Calculated properties

Si (silicon) (Fd-3m), S_Si at a 60-degree perfect dislocation, Burgers vector 1/2⟨110⟩, line along ⟨110⟩, glide plane (111), core structure: glide set, with a 5/7 ring and its core atoms paired along the line, one defect per 15.4 Å of line
functional: r2SCAN
remark: not checked against measurements
Fermi level above the bulk VBM at which the defect in the bulk changes between charge states +2 and +1: 0.23 eV
Fermi level above the bulk VBM at which the defect in the bulk changes between charge states +1 and 0: 0.58 eV